Simulation summary

formula; system; method; remark; result
single S-for-Co substitution 0.9 Å under the mixed Co–Si termination of CoSi(100); structural relaxation displaces sulfur from the site; BEEF-vdW on rescaled rev-vdW-DF2 geometries; "the same calculation in rev-vdW-DF2 missed its lab check on pure metals; metastable, as the impurity lies lower away from the site"; energy of segregation from the corresponding site 4.3 Å deep to this site (negative if favorable) -4.24 eV
a-Si3N4 with 4.3 NH2/nm² and 4.3 NH/nm²; "HfCl4 adsorbed on a full inhibitor layer of butyltrihydroxysilane (bound by Si(nBu)(OH)3 + NH2* → SiC4H11O3* + NH3; 3.4 per nm²), less one molecule per cell,, surface cell area 1.16 nm²"; rev-vdW-DF2//r²SCAN+rVV10; "not checked against measurements; one patch of a glass that a learned potential made; the reference layer relaxed to a lower form; the slab has a lower form"; molecular ΔE_ads (negative for binding) -1.47 eV
clean (110) facet of W; "reaction Hf(OtBu)4 → C16H35HfO4* + H* (by C-H scission; Hf(OtBu)4 = tetrakis(tert-butoxo)hafnium) at a full inhibitor layer of acetylacetone (enol) (bound by Hacac → C5H7O2* + ½ H2; 2.7 per nm²), surface cell area 1.48 nm²"; optB88-vdW//r²SCAN+rVV10; not checked against measurements; "ETS relative to the separated reactants 1.73 eV; activation barrier from the adsorbed state 2.85 eV; ΔETS = ETS(with inhibitor) − ETS(without inhibitor), best site on each surface 4.08 eV; reaction energy before product desorption, relative to the separated reactants 1.52 eV"
gas-phase dissociation HfMe2 → HfMe + CH3; -; PBE0-D3(BJ)//ωB97X-D3(BJ); "not checked against measurements; the spin-orbit correction may lower a closed shell slightly too much"; bond dissociation energy (BDE) at 0 K 3.06 eV
isolated neutral Cr–Bi atom pair; lowest-energy spin-unrestricted solution found; scalar-relativistic r²SCAN; -; "⟨S²⟩(R = 0.7 Å) 0.77; ⟨S²⟩(R = 0.8 Å) 0.78; ⟨S²⟩(R = 0.9 Å) 0.75; ⟨S²⟩(R = 1 Å) 0.78; ⟨S²⟩(R = 1.1 Å) 1.00; ⟨S²⟩(R = 1.2 Å) 3.97"
monoclinic HfO2; defect pair of carbon replacing oxygen and indium replacing hafnium, charge 0, at a 3-fold site of O, C1 symmetry, atom: the defect's C, with 1 O, 1 In and 2 Hf as neighbours; r2SCAN; -; "largest eigenvalue of the on-site force-constant matrix (all other atoms held fixed) 24.7 eV/Å²; on-site force constant along the intermediate principal axis (all other atoms fixed) 14.4 eV/Å²; on-site force constant along the softest direction (all other atoms fixed) 7.44 eV/Å²"
Gd/Ta co-substituted Pca2₁ HfO2 (Gd on 6.25% of cation sites, Ta on 6.25% of cation sites); zero pressure, single Hf28Gd2Ta2O64 SQS realization, uniform (no nucleation or domain walls) switching through the tetragonal phase; HSE06 on r²SCAN+rVV10 geometries; 4f levels left out; calculated bandgap (at the transition state) 5.55 eV
oxygen interstitial in a-In2O3; at the position where it settles into a peroxide moiety at charge 0, one O threefold coordinated by In at 2.17, 2.46 and 2.46 Å, the other twofold at 2.12 and 2.22 Å; HSE06; "a learned potential made the glass; not checked against measurements, and a related check on crystals missed; the RPA puts such levels lower in energy; one site in one model; includes a lasting rearrangement of the glass"; E_CBM - E(0/2−) 0.35 eV
gas-phase DEA reaction e⁻ + PdS → Pd + S⁻; -; CCSD(T)//ωB97X-D3(BJ); not checked against measurements; thermodynamic threshold energy at 0 K 0.65 eV
loss of one H atom from adsorbed CH3CH2CH2CH3 to the Ru(10-11) surface, leaving CH3CH2CH2CH2* and H*; -; r²SCAN+rVV10//rev-vdW-DF2; the same calculation in rev-vdW-DF2 missed its lab check; "activation energy from the adsorbed reactant 0.56 eV; energy of the activated complex relative to the reactant in the gas phase -0.23 eV"
amorphous indium gallium zinc oxide with an atomic ratio of In:Ga:Zn = 3:1:2; "12 non-hydroxyl O atoms (those within 4 Å of the defect) at interstitial H (charge +1; as a hydroxyl; nearest metals Zn at 2.2 Å, Ga at 2.5 Å, Ga at 2.8 Å, Zn at 2.8 Å and In at 3.0 Å)"; r2SCAN; "not checked against measurements; a learned potential made the glass; without the cell's charged background, about 0.2 eV higher per unit of positive charge"; site-averaged initial-state O 1s CLBE shift relative to the same sites without the defect 0.13 eV
Cl-for-Si substitution at the Σ5 (310)[001] STGB of fluorite NiSi2; substitutional at the most compressed Si site, one solute per 0.92 nm²; r2SCAN; not checked against measurements; impurity segregation energy with respect to a substitutional lattice site in bulk NiSi2 (negative if bound) 0.25 eV
the reaction SiFN(CH3)2* → N(CH3)2* + SiF* on Si-terminated PtSi(011) (axes b < a < c); -; r²SCAN+rVV10//rev-vdW-DF2; the same calculation in rev-vdW-DF2 missed its lab check; activation energy from the adsorbed reactant 0.68 eV
Sb_3 cluster on the clean Ti-terminated TiN(111) surface; minimum-energy configuration found, non-reacted with the surface; RPBE; "the same calculation in r2SCAN+rVV10 missed its lab check; the slab's magnetism may be an artefact"; cluster binding energy per atom with respect to atoms in vacuum (> 0 if bound) 4.19 eV
Si(100)-(2×1), with one Cl on each dimer atom; one impact of a neutral 50 eV Ar atom, incident at 75° from the normal, on a line that passes 0.97 Å from Cl 1.9 Å above the top and 0.70 Å from Cl 1.9 Å above the top, slab at 0 K, depths below the host's highest atom, negative above it; r²SCAN molecular dynamics; one trajectory, not a mean; "projectile's kinetic energy 25.9 fs into the simulation 49.74 eV; projectile's kinetic energy 30.1 fs into the simulation 48.75 eV; projectile's kinetic energy 51.5 fs into the simulation 46.02 eV; projectile's kinetic energy 56.9 fs into the simulation 41.87 eV; projectile's kinetic energy 69.5 fs into the simulation 44.28 eV; projectile's kinetic energy 96.2 fs into the simulation 44.43 eV"
trimethylaluminum on Ge(100)(2×1) with each dimer atom capped by one Cl; adsorbed without dissociation, 0.78/nm²; ωB97M-V//r²SCAN+rVV10; "not checked against measurements; counts from the monomer, though the vapour can be largely dimers; at best metastable, as a reacted form is lower in r2SCAN+rVV10"; binding energy to the surface (negative if bound) -0.41 eV
Cu2O(100) with 5.6 bridging OH per nm² (a model of copper's native oxide); "bis(ethylcyclopentadienyl)ruthenium adsorbed on a full inhibitor layer of acetic acid (bound by AcOH + OH* → C2H3O2* + H2O; 5.6 per nm²), less one molecule per cell,, 1.43 nm² cell"; transition-state theory on optB88-vdW//r²SCAN+rVV10; "not checked against measurements; with estimated vibrations"; "activation energy for molecular desorption from the Arrhenius equation at 250 °C 0.82 eV; log10 k_des (k_des in s⁻¹) for desorption of the intact molecule at 150 °C 8.4; log10 k_des (k_des in s⁻¹) for desorption of the intact molecule at 250 °C 10.3; log10 k_des (k_des in s⁻¹) for desorption of the intact molecule at 350 °C 11.6"
reaction Rh(C2H4)2(Cp)* → Rh(C2H4)(Cp)* + C2H4* on Rh(111) precovered with 5.1 H per nm²; supercell area of 1.57 nm²; r²SCAN+rVV10//rev-vdW-DF2; "the same calculation in rev-vdW-DF2 missed its lab check on clean surfaces' barriers; a lower path, on which other bonds change too, may exist; any barrier to entering the layer is left out; only an estimate, as no saddle converged; the slab's lower magnetic state isn't used"; energy of the activated complex relative to the reactant in the gas phase -0.42 eV
amorphous InGaZnO4 of low density (5.24 g/cm³); "O atom (bonded to 2 In and 1 Zn; 2.28 Å from the defect) at interstitial H (charge +1; as a hydroxyl; nearest metals In at 2.6 Å, In at 2.7 Å, In at 2.7 Å, Zn at 2.7 Å and Zn at 3.6 Å)"; r2SCAN; "such values missed their lab check; a learned potential made the glass"; "¹⁷O quadrupole coupling C_Q (eQV_zz/h) 3.21 MHz; quadrupole asymmetry parameter η 0.47"
wurtzite GaN with Sc on 33.3% of the cation sites; (0001) film at -3% biaxial strain, one quasi-random Ga32Sc16N48 cell; r2SCAN; not checked against measurements; open-circuit longitudinal sound velocity along the c axis 7.74 km s⁻¹
wurtzite AlN alloyed with Ca and Hf at 8.33% and 8.33% of the cation sites, respectively; (0001) film, biaxial strain ε = +2%, one quasi-random cation arrangement in an Al40Ca4Hf4N48 cell; r²SCAN+rVV10; -; "mean Z* of N normal to the c axis -2.62 e; average cc component of the Born effective charge tensor of N -2.83 e"
SiCl2F2* → SiClF2* + Cl* on the Si-terminated C54-TiSi2(111) surface; -; optB88-vdW//rev-vdW-DF2; the same calculation in rev-vdW-DF2 missed its lab check; "activation energy from the adsorbed reactant 0.65 eV; energy of the activated complex relative to the reactant in the gas phase 0.24 eV"
gaseous Hf(NMe2)(OEt); name: (dimethylamido)(ethoxo)hafnium; ωB97M-V//ωB97X-D3(BJ); -; ground state multiplicity M 1
initially bare InP(110), after adsorbing 8.2 HF per nm²; 1.47 nm² cell; r²SCAN+rVV10; "a rebuilt layer, which a real surface needn't reach; from a provisional projection"; "average ICOHP between added F and its bonded In neighbors (2 in all, at least one more than 0.6 Å above it) -3.14 eV; avg. F-In ICOBI bond order (added F bonded to 2 In, ≥1 of them over 0.6 Å above it) 0.32"